{"formula": "amorphous In-Ga oxide (In:Ga = 1:5)", "case": "O atom (bonded to 1 In and 2 Ga; 3.91 Å from the defect) at interstitial H (charge -1; as H on metal; nearest metals Ga at 1.5 Å, In at 2.3 Å, Ga at 2.3 Å, Ga at 3.5 Å and Ga at 3.5 Å)", "xc": "LAK on r2SCAN geometries", "remark": "such values missed their lab check; a learned potential made the glass; usually not the lowest form at this charge; includes a lasting rearrangement of the glass; the sign means little, as η is near 1", "¹⁷O NMR quadrupolar coupling parameter C_Q [MHz]": 4.12}